Simulation summary

B2GP-PLYP-D3(BJ)//ωB97X-D3(BJ) run on dissociative electron attachment to gas-phase ZrCl2(OH)2 yielding Cl⁻ and ZrCl(OH)2 (remark: not checked against measurements) finished: thermochemical threshold energy at 0 K = 1.57 eV
r²SCAN+rVV10 run on tetragonal (P42/nmc) HfO2 with Y on 12.5% of the cation sites and F on 6.25% of the anion sites, stress-free, one quasi-random Hf28Y4O60F4 cell (remark: not checked against measurements; the tetragonal cell is distorted, and is tetragonal only on average) finished: calculated band gap (counting any defect levels) = 5.02 eV
DFT-r2SCAN run on amorphous indium-gallium oxide (3:1 In:Ga), O atom (neighbours In at 2.17 Å (which has 4 O), In at 2.20 Å (6 O), In at 2.21 Å (5 O), In at 2.42 Å (5 O); 2.63 Å from the defect) at an O vacancy (charge 0; the missing O was bonded to 3 In; nearest metals In at 1.8 Å, In at 2.2 Å, In at 2.3 Å, In at 2.8 Å and Ga at 3.8 Å) (remark: not checked against measurements; a learned potential made the glass; with the core hole its sign may differ) finished: initial-state O 1s binding-energy shift (relative to its element's mean in the defect-free film) = 0.43 eV, initial-state O 1s binding-energy shift (relative to the same atom without the defect) = 0.34 eV
scalar-relativistic MP2 run on Tc + Rh system (two neutral atoms in free space), lowest-energy state found, classical scattering from the repulsive branch, as a function of c.m. collision energy (remark: not checked against measurements; less sure, as one determinant describes the pair poorly; far from CCSD(T), as second order isn't enough) finished: momentum-transfer cross section (at 300 eV) = 3.01 Å², momentum-transfer cross section (at 1000 eV) = 1.79 Å², momentum-transfer cross section (at 3000 eV) = 0.969 Å²
PBEsol at r²SCAN's lattice run on sinoite (disilicon dinitride oxide), pair made of F on the O site and a H interstitial (F_O–H_i), charge state -2, C1 symmetry (remark: the structure may be metastable in r2SCAN) finished: bond length H-Si (at the defect) = 1.592 Å, bond length F-Si (at the defect) = 1.759 Å
r²SCAN+rVV10//rev-vdW-DF2 run on Mo3Al in Pm-3n, (110) surface, outer planes as cut: Mo2/Al2/Mo2/Mo2 at depths of 0.0/0.9/1.8/2.6 Å (remark: not checked against measurements) finished: surface energy (at mid-range chemical potentials) = 3.18 J/m²
r²SCAN molecular dynamics run on β-Si3N4(0001) with 6.0 NH2 and 6.0 NH per nm², then modified (added HCl: 2.7 per nm²), recoil ejection of NH4 from the surface, kick along the outward normal to the group NH4 as a whole, which has no covalent bonds to the surface and whose N lies 1.01 Å below the highest atom, 1.50 nm² cell at 0 K, one trajectory after a recoil of 5.961 eV finished: magnetic moment within the NH4's atomic spheres (at 6.75 fs) = 0.00 μB, magnetic moment within the NH4's atomic spheres (at 13.7 fs) = 0.00 μB, magnetic moment within the NH4's atomic spheres (at 20.83 fs) = 0.00 μB, magnetic moment within the NH4's atomic spheres (at 28.29 fs) = 0.00 μB, magnetic moment within the NH4's atomic spheres (at 35.23 fs) = 0.00 μB
LAK on r²SCAN geometries run on amorphous InGaZnO4 (a-InGaZnO4), O atom (bonded to 1 Ga and 2 Zn; 3.12 Å from the defect) at interstitial H (charge -1; as H on metal; nearest metals Ga at 1.6 Å, Ga at 2.1 Å, Zn at 3.3 Å, In at 3.3 Å and Ga at 3.3 Å) (remark: such values missed their lab check; a learned potential made the glass; usually not the lowest form at this charge) finished: quadrupole coupling C_Q of ¹⁷O = 4.52 MHz
optB88-vdW//PBE0-D3(BJ) run on gas-phase reaction SiBr3N(CH3)2 → CH3NCH2 + SiHBr3 (remark: not checked against measurements) finished: reaction enthalpy at 298 K = 152.3 kJ/mol
optB88-vdW//rev-vdW-DF2 run on orthorhombic nickel monosilicide (NiSi) in Pnma, (111) slab, outer planes as cut: Si/Ni/Si2/Ni at depths of 0.0/0.2/0.4/0.6 Å, axes: 5.2 × 3.4 × 5.6 Å (remark: not checked against measurements) finished: work function = 4.92 eV [experimental value: NiSi (Pnma): work function 4.82 eV]
DFT-HSE06 run on near-interface Zn vacancy with 2 added H in an amorphous HfO2/amorphous InGaZn4O7 stack, distance from interface 1 into the amorphous InGaZn4O7: 2.2 Å (remark: one site in one model; the defect moves or rebonds away from this site; includes a wider rearrangement of the stack; the passivant doesn't stay bonded at the defect; not checked against measurements) finished: passivation reaction energy (negative if exothermic) exchanging atoms with H2 molecules (Fermi level at mid-gap of amorphous InGaZn4O7) = -4.73 eV
DFT-r2SCAN run on S substituting for Cu at the (211) twin boundary in θ-CuAl2, replacing copper 0.2 Å from the grain-boundary plane, one solute atom for every 0.74 nm² (remark: not checked against measurements; the solute relaxes over 1 Å off that site) finished: segregation energy from a substitutional site in bulk CuAl2 (negative if bound) = -0.50 eV
B2GP-PLYP-D3(BJ)//ωB97X-D3(BJ) run on gaseous ZrCl2Br, name: bromodichlorozirconium finished: vertical ionization energy = 7.94 eV
PBEsol on r²SCAN+rVV10 geometries run on freestanding HfO2 membrane with (001) faces and 12 cation layers, derived from the polar oIII polymorph (Pca2_1), polar axis ∥ c, adsorbate-free, P+ and P− faces refer to the as-cut slab (remark: not checked against measurements) finished: energy of the crystal that it was cut from relative to the bulk monoclinic (P21/c) phase = 60.0 meV per cation
ωB97M-V//ωB97X-D3(BJ) run on reaction Si(O)H(OH)(g) → SiH(OH)(g) + O(g) (remark: not checked against measurements) finished: bond dissociation energy at 0 K = 6.21 eV
harmonic transition-state theory on r²SCAN+rVV10//rev-vdW-DF2 run on the reaction Al(CH3)3Cl* → Al(CH3)3* + Cl* on Rh(211) (remark: the same calculation in rev-vdW-DF2 missed its lab check on barriers; the saddle is mainly another motion than the bond's breaking; the slab's lower magnetic state isn't used; further bonds break past the saddle) finished: log10 of the backward rate constant in s⁻¹ (300 °C, per site at unit coverages) = -0.7